Computed values

crystal & symmetry & system & method & result \\
\hline
B2 CoAl & Pm-3m & +1.6% biaxial strain in the (001) plane & PET-OMat-S (machine-learned potential) & E_strained − E_unstrained 4.778 meV atom⁻¹; mean in-plane normal stress in the tension-positive convention 4.192 GPa \\
rhombohedral potassium zinc arsenide (K₄ZnAs₂) & R-3m, rhombohedral & +1% biaxial strain in the (0001) plane & DFT (LDA) & E_strained − E_unstrained 0.852 meV atom⁻¹; mean in-plane normal stress in the tension-positive convention 0.400 GPa \\
rhombohedral ordered Sc₀.₅In₀.₅N & R-3m, rhombohedral & -1.2% biaxial strain in the (10-10) plane & MACE-MPA-0 (machine-learned potential) & E_strained − E_unstrained 3.582 meV atom⁻¹; mean in-plane normal stress in the tension-positive convention -4.051 GPa \\
B3 AlP & - & -4.5% biaxial strain in the (001) plane & GFN1-xTB (tight binding) & E_strained − E_unstrained 31.12 meV atom⁻¹; mean in-plane normal stress in the tension-positive convention -5.457 GPa \\
hexagonal ordered Si₀.₅Ge₀.₅ & P-6m2, hexagonal & -3.6% biaxial strain in the (10-10) plane, other dimensions held & SevenNet-l3i5 (machine-learned potential) & E_strained − E_unstrained 32.31 meV atom⁻¹; mean in-plane normal stress in the tension-positive convention -7.085 GPa \\
D022 VAl3 & I4/mmm & +3% uniaxial strain along [110] & PET-OMAD-S (machine-learned potential) & E_strained − E_unstrained 9.375 meV atom⁻¹; axial stress under uniaxial loading (tensile positive) 6.910 GPa \\
zinc blende CdTe & F-43m, cubic & +3% biaxial strain in the (001) plane, other dimensions held & SCAN & E_strained − E_unstrained 15.20 meV atom⁻¹; mean in-plane normal stress in the tension-positive convention 2.312 GPa \\
tetragonal TiSiC₂ & P-4m2, tetragonal & -2.4% biaxial strain in the (110) plane, other dimensions held & PET-MAD-S 1.6 (machine-learned potential) & E_strained − E_unstrained 18.19 meV atom⁻¹; mean in-plane normal stress in the tension-positive convention -10.92 GPa \\
trigonal strontium magnesium nitride (SrMg₂N₂) & P-3m1, trigonal & +1.6% uniaxial strain along [11-20], other dimensions held & DFT (PBEsol) & E_strained − E_unstrained 2.096 meV atom⁻¹; axial stress under uniaxial loading (tensile positive) 3.012 GPa \\
galena (PbS) & Fm-3m, cubic & +3.6% biaxial strain in the (001) plane & DFT (PBEsol) & E_strained − E_unstrained 28.80 meV atom⁻¹; mean in-plane normal stress in the tension-positive convention 4.570 GPa \\
cubic SrF₂ & - & +0.75% biaxial strain in the (110) plane & DFT (PBEsol) & E_strained − E_unstrained 0.444 meV atom⁻¹; mean in-plane normal stress in the tension-positive convention 0.910 GPa \\
rhombohedral GeTe & - & +2% biaxial strain in the (11-20) plane & DFT (LDA) & E_strained − E_unstrained 6.588 meV atom⁻¹; mean in-plane normal stress in the tension-positive convention 1.883 GPa \\
3R-AgInO₂ & - & +4.5% biaxial strain in the (0001) plane & CHGNet 0.3.0 (machine-learned potential) & E_strained − E_unstrained 24.77 meV atom⁻¹; mean in-plane normal stress in the tension-positive convention 5.282 GPa \\
MgCdS2 & P3m1 & +1.5% uniaxial strain along [0001] & PBE+D3(BJ) & E_strained − E_unstrained 0.847 meV atom⁻¹; axial stress under uniaxial loading (tensile positive) 0.956 GPa \\
trigonal scandium indium aluminum nitride (ScInAlN₃) & P3m1, trigonal & +3% uniaxial strain along [0001] & PET-OMat-S (machine-learned potential) & E_strained − E_unstrained 11.52 meV atom⁻¹; axial stress under uniaxial loading (tensile positive) 11.23 GPa \\
trigonal beryllium zinc sulfide (BeZnS₂) & P3m1, trigonal & +2% uniaxial strain along [0001], other dimensions held & SevenNet-0 (machine-learned potential) & E_strained − E_unstrained 3.299 meV atom⁻¹; axial stress under uniaxial loading (tensile positive) 3.002 GPa \\
rutile SnO₂ & P4₂/mnm, tetragonal & -0.5% biaxial strain in the (001) plane & MACE-MPA-0 (machine-learned potential) & E_strained − E_unstrained 0.513 meV atom⁻¹; mean in-plane normal stress in the tension-positive convention -1.326 GPa \\
B2 AuZn & - & -0.5% uniaxial strain along [111] & MACE-MPA-0 (machine-learned potential) & E_strained − E_unstrained 0.144 meV atom⁻¹; axial stress under uniaxial loading (tensile positive) -0.584 GPa \\
wurtzite GaN & - & +0.8% biaxial strain in the (11-20) plane & GFN1-xTB (tight binding) & E_strained − E_unstrained 1.021 meV atom⁻¹; mean in-plane normal stress in the tension-positive convention 1.561 GPa \\
zinc-blende ZnSe & F-43m & -2.4% uniaxial strain along [001], other dimensions held & Stillinger-Weber (force field) & E_strained − E_unstrained 3.830 meV atom⁻¹; axial stress under uniaxial loading (tensile positive) -2.279 GPa \\
rock salt TiC & Fm-3m, cubic & +1.6% biaxial strain in the (110) plane, other dimensions held & MEAM (force field) & E_strained − E_unstrained 9.676 meV atom⁻¹; mean in-plane normal stress in the tension-positive convention 8.659 GPa \\
sphalerite ZnTe & - & -0.8% biaxial strain in the (001) plane & revPBE & E_strained − E_unstrained 0.759 meV atom⁻¹; mean in-plane normal stress in the tension-positive convention -0.467 GPa \\
rorisite (CaFCl) & P4/nmm & +1.5% biaxial strain in the (001) plane & PET-OMat-S (machine-learned potential) & E_strained − E_unstrained 1.511 meV atom⁻¹; mean in-plane normal stress in the tension-positive convention 0.933 GPa \\
cubic intermetallic CsAu & Pm-3m, cubic & +1% biaxial strain in the (001) plane & PBEsol+D3(BJ) & E_strained − E_unstrained 0.407 meV atom⁻¹; mean in-plane normal stress in the tension-positive convention 0.209 GPa \\
α-Sn & - & +1.6% biaxial strain in the (110) plane, other dimensions held & PET-OMat-S (machine-learned potential) & E_strained − E_unstrained 4.188 meV atom⁻¹; mean in-plane normal stress in the tension-positive convention 1.112 GPa \\
cubic Cs₂TeI₆ & Fm-3m, cubic & +1.6% biaxial strain in the (001) plane & DFT (PBEsol) & E_strained − E_unstrained 0.940 meV atom⁻¹; mean in-plane normal stress in the tension-positive convention 0.219 GPa \\
rhombohedral ordered Ga₀.₅Al₀.₅N & R3m, rhombohedral & -0.8% biaxial strain in the (0001) plane & PET-MAD-S 1.6 (machine-learned potential) & E_strained − E_unstrained 2.083 meV atom⁻¹; mean in-plane normal stress in the tension-positive convention -3.913 GPa \\
GaAl2N3 & I4/mmm & -2.25% biaxial strain in the (100) plane & DFT (r2SCAN) & E_strained − E_unstrained 19.25 meV atom⁻¹; mean in-plane normal stress in the tension-positive convention -16.41 GPa \\
AlB2N2P & P3m1 & -1.5% biaxial strain in the (0001) plane & PET-OMat-S (machine-learned potential) & E_strained − E_unstrained 5.623 meV atom⁻¹; mean in-plane normal stress in the tension-positive convention -6.227 GPa \\
cubic Mg₃NF₃ & Pm-3m, cubic & -1.2% biaxial strain in the (111) plane & DFT (PBEsol) & E_strained − E_unstrained 2.964 meV atom⁻¹; mean in-plane normal stress in the tension-positive convention -3.310 GPa \\
cubic GaP & - & +1.2% biaxial strain in the (001) plane & PET-OMAD-S (machine-learned potential) & E_strained − E_unstrained 2.034 meV atom⁻¹; mean in-plane normal stress in the tension-positive convention 1.371 GPa \\
CuAu-ordered GaP₀.₅As₀.₅ & - & +2.25% biaxial strain in the (001) plane, other dimensions held & GFN1-xTB (tight binding) & E_strained − E_unstrained 9.647 meV atom⁻¹; mean in-plane normal stress in the tension-positive convention 2.832 GPa \\